The removal of one surface atom as GeBr(g) on initially bare Si0.5Ge0.5(100), with buckled dimers (p(2×2)), after adsorbing 4.9 Br per nm² (surface unit cell of 1.23 nm²) was studied in RPBE//r²SCAN+rVV10 (remark: not checked against measurements; an upper bound; one random arrangement of the alloy), where its removal energy at the easiest site found, with any ligands taken from the surface equals 3.58 eV.
An In atom (neighbours O at 2.09, 2.16, 2.19, 2.25, 2.27 and 2.29 Å; nearest metal Zn at 3.01 Å; 4.41 Å from the defect) at an O vacancy (charge +1; the missing O was bonded to 1 Ga and 3 Zn; nearest metals Ga at 1.8 Å, Zn at 2.1 Å, Zn at 2.2 Å, Zn at 2.2 Å and In at 2.9 Å) in amorphous In-Ga-Zn oxide (In:Ga:Zn = 1:1:2) was studied in r²SCAN (remark: a learned potential made the glass; it may ionize in a larger cell; this form is never the stable one in HSE06), where its s-orbital spin population in the atom's PAW sphere equals 0.003 electrons, its p component of the local spin magnetization in the PAW sphere equals 0.001 electrons and its d-projected spin population within the atomic PAW sphere equals 0.000 electrons.
Substitutional Fe on the C site in 3C-SiC (q = +2, 2S = 2, relaxed to a structure like Fe_i + adjacent vacancy) was studied in HSE06 (remark: from a small supercell, whose images affect the defect strongly), where its on-site force constant of Fe along the softest direction equals 6.4 eV/Å², its on-site force constant of Fe along the intermediate principal axis equals 19.8 eV/Å² and its maximum principal value of the onsite force-constant tensor Φ_ii of the iron atom equals 19.8 eV/Å².
Within RPBE//rev-vdW-DF2, H adatom overlayer on Al-terminated CuAl2(001) (θ phase) (1.46 nm² surface supercell) (remark: not checked against measurements) is found to have an average formation energy per adsorbate with respect to H2 gas, 0.7 adsorbates/nm² of -0.03 eV, an average formation energy per adsorbate with respect to H2 gas, 2.7 adsorbates/nm² of -0.02 eV, an average formation energy per adsorbate with respect to H2 gas, 5.5 adsorbates/nm² of 0.00 eV, an average formation energy per adsorbate with respect to H2 gas, 8.2 adsorbates/nm² of 0.00 eV, an average formation energy per adsorbate with respect to H2 gas, 10.9 adsorbates/nm² of 0.00 eV and an average formation energy per adsorbate with respect to H2 gas, 19.2 adsorbates/nm² of 0.08 eV.
Within HSE06 on r²SCAN geometries, a Ga atom (neighbours O at 1.82, 1.83, 1.84 and 1.88 Å; H at 2.08 Å; nearest metal Zn at 2.87 Å; 2.0 Å from the defect) at an O vacancy holding two H (charge +1; as two H on metals; the missing O was bonded to 2 Ga and 1 Zn; nearest metals Ga at 2.0 Å, Zn at 2.0 Å, Ga at 2.4 Å, Zn at 3.1 Å and Ga at 3.2 Å) in non-crystalline Ga-Zn oxide of metal composition Ga:Zn = 1:1 (remark: a learned potential made the glass; the structure isn't a minimum in HSE06; this form is never the stable one in HSE06) is found to have a s-orbital spin population in the atom's PAW sphere of -0.003 electrons, a p component of the local spin magnetization in the PAW sphere of 0.003 electrons and a d-projected spin population within the atomic PAW sphere of 0.011 electrons.
Within r²SCAN+rVV10, an m-HfO2 (110) slab in vacuum (P21/c, 8 cation layers) (HCl uptake: 3 per 38 Å² per face) (remark: not checked against measurements; some molecules are loosely bound and turn easily; sensitive to the arrangement of H; the k-mesh can miss a band edge) is found to have a surface ionization potential on the side where the vacuum level lies higher of 7.95 eV, an ionisation energy I measured to the lower of the slab's two vacuum levels of 7.91 eV, an electron affinity (E_vac − E_C), higher-E_vac face of 4.09 eV, an E_EA on the low-vacuum-level side of the slab of 4.06 eV and a theoretical bandgap energy (counting any surface states) of 3.85 eV.
Within r²SCAN, an extra Mo atom in amorphous W39Si23N38 (relaxed from the largest voids, mean over sites) (remark: not checked against measurements; a learned potential made the glass; the glass settled further at some sites) is found to have a dissolution energy relative to bulk Mo of 0.09 eV.
the dissociation of adsorbed SiFCH3 into adsorbed CH3 and SiF on the Si-terminated C54 TiSi2(111) surface was studied in harmonic transition-state theory on RPBE//rev-vdW-DF2 (remark: the surface itself rearranges), where its log₁₀ of the forward rate constant k_f (s⁻¹) at 200 °C equals -2.2, its log₁₀ of the forward rate constant k_f (s⁻¹) at 300 °C equals 0.3, its log₁₀ of the forward rate constant k_f (s⁻¹) at 400 °C equals 2.1 and its log10 of the backward rate constant in site⁻¹ s⁻¹ at 300 °C and unit coverages equals 6.3.
Within binary-encounter-Bethe (BEB) theory on Hartree-Fock orbitals with an ωB97M-V threshold, gaseous MgCp(SH) (name: (cyclopentadienyl)(sulfanyl)magnesium) (remark: not checked against measurements) is found to have a ⟨σ_ion v⟩ for Maxwellian electrons at kT_e = 2 eV of 8.3e-16 m³/s, a ⟨σ_ion v⟩ for Maxwellian electrons at kT_e = 3 eV of 5.6e-15 m³/s, a ⟨σ_ion v⟩ for Maxwellian electrons at kT_e = 5 eV of 3e-14 m³/s and a ⟨σ_ion v⟩ for Maxwellian electrons at kT_e = 10 eV of 1.4e-13 m³/s.
An In atom (with a share of the trapped electrons; neighbours O at 2.09, 2.13, 2.24, 2.30 and 2.48 Å; nearest metal In at 2.82 Å; 5.06 Å from the defect) at interstitial H (charge -1; as a hydroxyl; nearest metals In at 2.4 Å, In at 2.6 Å, In at 2.6 Å, In at 2.9 Å and In at 3.0 Å) in non-crystalline In-Zn oxide of metal composition In:Zn = 5:1 was studied in LAK on r²SCAN geometries (remark: such values missed their lab check, which had only other elements; a learned potential made the glass; it may ionize in a larger cell; metals trap two of the electrons, and in HSE06 such forms are almost never as stable as charge +1; includes a lasting rearrangement of the glass), where its indium-115 quadrupolar coupling C_Q equals 263 MHz and its quadrupole asymmetry parameter η equals 0.65.
Within ωB97M-V//ωB97X-D3(BJ), the gas-phase dissociation Rh(NH2)(chd)⁻ → Rh(chd)⁻ + NH2 (chd: 1,3-cyclohexadiene) (remark: not checked against measurements) is found to have a reaction energy for dissociation at 0 K of 3.48 eV.
As substituting for Si at the Σ19 (331)[1-10] symmetric tilt grain boundary in diamond-cubic Si (charge +1, GB area of 0.97 nm² per solute atom) was studied in r²SCAN (remark: not checked against measurements; no finite-size charge correction), where its lowest segregation energy, referenced to a substitutional site in bulk Si (negative values favour segregation) equals -0.15 eV.
Within RPBE//r²SCAN+rVV10, the reaction La* + 3 F* + 2 Hacac(g) → La vacancy + LaF(acac)2(g) + 2 HF(g) at a top La atom (originally bonded to 9 F) on LaF3 (0001) (surface unit cell of 1.33 nm²) (remark: r2SCAN+rVV10 missed its lab check on which materials etch) is found to have an overall reaction energy per removed atom of 2.82 eV.
the gas-phase reaction Ti(iPr)(OMe)3 → Ti(OMe)3 + iPr was studied in ωB97M-V//PBE0-D3(BJ), where its bond dissociation enthalpy at 298 K equals 198.9 kJ mol⁻¹, its G(products) − G(reactants) at 298 K and 1 bar equals 134 kJ mol⁻¹, its G(products) − G(reactants) at 500 K and 1 bar equals 88 kJ mol⁻¹ and its G(products) − G(reactants) at 700 K and 1 bar equals 43 kJ mol⁻¹.
Mg-substituted Pbca HfO2 (antipolar orthorhombic), Mg/(all cations) = 3.12%, compensating O vacancy site fraction = 1.56% (film constrained in plane to the (111) net of the polar phase, biaxially strained by -1%, own lowest-energy orientation, alloy modeled by one Hf31MgO63 SQS) was studied in PBEsol (remark: not checked against measurements), where its smallest pseudocubic lattice constant equals 4.981 Å, its intermediate pseudocubic lattice parameter equals 5.038 Å and its long-axis lattice parameter of the pseudocubic cell equals 5.201 Å.
the aqueous cleavage of the Si-C bond of Si(OH)3-CH2CH2SiH3 (a cluster model of SiC or SiCO) by HF2⁻ (3 further explicit waters, etchant at 1 mol/L, direct path with no adduct) was studied in LC-ωPBE-D3(BJ)/SMD//B3LYP-D4 (remark: this method missed its lab check; the change with temperature is unreliable), where its log10 of the Eyring rate constant per bond (s⁻¹) at 80 °C and 1 M etchant equals -13.3.